the second transition state in the aqueous cleavage of the Si-Cl bond of SiH2(SiH3)-Cl (a cluster model of silicon after a halogen's etch) by water (helped by HF), 3 further explicit waters, etchant at 1 mol/L, associative path; at this point: Si-Cl breaks and H transfer | ωB97M-V/SMD//B3LYP-D4 | Si-Cl Wiberg bond order (bond to the leaving group): 0.29 | intrinsic atomic orbital charge on the central Si: 0.75 e | intrinsic atomic orbital charge on the leaving Cl: -0.67 e
the second transition state in the aqueous cleavage of the Si-Cl bond of SiH2(SiH3)-Cl (a cluster model of silicon after a halogen's etch) by water, 3 further explicit waters, in pure water, associative path; at this point: Si-Cl breaks and 2 H transfers | ωB97M-V/SMD//B3LYP-D4 | Si-Cl Wiberg bond order (bond to the leaving group): 0.29 | intrinsic atomic orbital charge on the central Si: 0.74 e | intrinsic atomic orbital charge on the leaving Cl: -0.69 e
second transition state in the aqueous cleavage of the Si-Cl bond of Si(OH)3-Cl by water, 3 further explicit waters, in pure water, associative path; at this point: Si-Cl breaks | ωB97M-V/SMD//B3LYP-D4 | Si-Cl Wiberg bond order (bond to the leaving group): 0.31 | intrinsic atomic orbital charge on the central Si: 1.86 e | intrinsic atomic orbital charge on the leaving Cl: -0.72 e
first transition state in the aqueous cleavage of the Si-Cl bond of SiCl3-Cl by water, 3 further explicit waters, in pure water, associative path; at this point: Si-O forms | ωB97M-V/SMD//B3LYP-D4 | Si-Cl Wiberg bond order (bond to the leaving group): 0.88 | intrinsic atomic orbital charge on the central Si: 1.19 e | intrinsic atomic orbital charge on the leaving Cl: -0.31 e | Si-O Wiberg bond order (forming bond): 0.15
first transition state in the aqueous cleavage of the Si-Cl bond of Si(OSiH3)(OH)2-Cl (a cluster model of SiO2 with leftover Cl) by acid hydrolysis with H3O⁺, 3 further explicit waters, etchant at 1 mol/L, associative path; at this point: Si-O forms | ωB97M-V/SMD//B3LYP-D4 | Si-Cl Wiberg bond order (bond to the leaving group): 0.74 | intrinsic atomic orbital charge on the central Si: 1.77 e | intrinsic atomic orbital charge on the leaving Cl: -0.44 e | Si-O Wiberg bond order (forming bond): 0.21
intermediate in the aqueous cleavage of the Si-Cl bond of SiH2(SiH3)-Cl (a cluster model of silicon after a halogen's etch) by water (helped by HF), 3 further explicit waters, etchant at 1 mol/L, associative path; at this point: adduct | ωB97M-V/SMD//B3LYP-D4 | Si-Cl Wiberg bond order (bond to the leaving group): 0.39 | intrinsic atomic orbital charge on the central Si: 0.70 e | intrinsic atomic orbital charge on the leaving Cl: -0.62 e | Si-O Wiberg bond order (new bond): 0.43
the first transition state in the aqueous cleavage of the Si-Cl bond of SiCl(OH)2-Cl by HF2⁻, 3 further explicit waters, etchant at 1 mol/L, associative path; at this point: Si-F forms | ωB97M-V/SMD//B3LYP-D4 | Si-Cl Wiberg bond order (bond to the leaving group): 0.75 | intrinsic atomic orbital charge on the central Si: 1.60 e | intrinsic atomic orbital charge on the leaving Cl: -0.44 e | Si-F Wiberg bond order (forming bond): 0.17
aqueous SiH(SiH3)2-Cl, before any attack on the bond shown by the dash | ωB97M-V/SMD//B3LYP-D4 | Si-Cl Wiberg bond order (bond to the leaving group): 0.83 | intrinsic atomic orbital charge on the central Si: 0.42 e | intrinsic atomic orbital charge on the leaving Cl: -0.38 e | HOMO energy: -9.650 eV | LUMO energy (may be a diffuse state): 0.705 eV
first transition state in the aqueous cleavage of the Si-Cl bond of SiCl3-Cl by F⁻, 3 further explicit waters, etchant at 1 mol/L, associative path; at this point: Si-F forms | ωB97M-V/SMD//B3LYP-D4 | Si-Cl Wiberg bond order (bond to the leaving group): 0.81 | intrinsic atomic orbital charge on the central Si: 1.19 e | intrinsic atomic orbital charge on the leaving Cl: -0.36 e | Si-F Wiberg bond order (forming bond): 0.10
the first transition state in the aqueous cleavage of the Si-Cl bond of Si(SiH3)3-Cl (a cluster model of silicon after a halogen's etch) by acid hydrolysis with H3O⁺, 3 further explicit waters, etchant at 1 mol/L, associative path; at this point: Si-O forms | ωB97M-V/SMD//B3LYP-D4 | Si-Cl Wiberg bond order (bond to the leaving group): 0.65 | intrinsic atomic orbital charge on the central Si: 0.25 e | intrinsic atomic orbital charge on the leaving Cl: -0.48 e | Si-O Wiberg bond order (forming bond): 0.15
intermediate in the aqueous cleavage of the Si-Cl bond of Si(OH)3-Cl by HF2⁻, 3 further explicit waters, etchant at 1 mol/L, associative path; at this point: adduct | ωB97M-V/SMD//B3LYP-D4 | Si-Cl Wiberg bond order (bond to the leaving group): 0.47 | intrinsic atomic orbital charge on the central Si: 1.83 e | intrinsic atomic orbital charge on the leaving Cl: -0.63 e | Si-F Wiberg bond order (new bond): 0.48
first transition state in the aqueous cleavage of the Si-Cl bond of SiCl(OH)2-Cl by water, 3 further explicit waters, in pure water, associative path; at this point: Si-O forms | ωB97M-V/SMD//B3LYP-D4 | Si-Cl Wiberg bond order (bond to the leaving group): 0.73 | intrinsic atomic orbital charge on the central Si: 1.59 e | intrinsic atomic orbital charge on the leaving Cl: -0.45 e | Si-O Wiberg bond order (forming bond): 0.23